Calculated properties

With HSE12, we obtain for a thin (110)-oriented layer of PtTa (thickness ≈ 9 Å, indexed as {11-22} in the underlying hexagonal cell) a calculated VBM–CBM gap of 0.0 eV.
Calculations on the (100) C2Mg surface (space group P42/mnm, #136) (film 3.9 angstroms in thickness) with GW (G0W0 from r2SCAN) yield a calculated VBM–CBM gap of 6.6 eV.
Calculations on the (110) Ba2CaO6Se surface (space group Fm-3m, #225) (film 11.5 angstroms in thickness) with HISS+SOC yield a calculated VBM–CBM gap of 4.1 eV.
With r2SCAN, we obtain for Mg3S2Se (space group Pm, #6) a calculated VBM–CBM gap of 3.7 eV.
With WC, we obtain for CdSe4Zn (space group P21/c, #14) a calculated VBM–CBM gap of 0.6 eV.
With TASK, we obtain for the (11-20) BaMgPdSr surface (space group R3m, #160) (film 9.1 angstroms in thickness) a calculated VBM–CBM gap of 0.0 eV.
Calculations on the (110) Fe5PdPt4 surface (space group P2/m, #10) (film 9.2 angstroms in thickness) with HSE06 yield a calculated VBM–CBM gap of 0.0 eV.
With HSE06, we obtain for the (0001) surface of MoPd2 (space group R-3m) (13.5 Å film) a calculated VBM–CBM gap of 0.0 eV.
In experiments on V2O5 (Pmmn), the band gap is 2.23 eV. With HISS, we obtain for α-V2O5 (space group Pmmn) a calculated VBM–CBM gap of 4.2 eV.
Calculations on Cu2MoTi5 (space group I4/mmm, #139) with PBEsol yield a calculated VBM–CBM gap of 0.0 eV.
Calculations on the (100) Nb2RuSi2 surface (space group P4/mbm, #127) (film 12.1 angstroms in thickness) with r2SCAN yield a calculated VBM–CBM gap of 0.0 eV.
With LDA, we obtain for a (001) film of MgY2Se3 (about 9 Å thick (on the ordered crystal's own axes), with Sc for the outermost Y) a calculated VBM–CBM gap of 0.0 eV.